{"formula": "tetragonal ordered CoGe₀.₅Si₀.₅", "sg": "P4/mmm", "case": "at 8 GPa", "xc": "PBE", "net spin moment [μB/atom]": 0.23}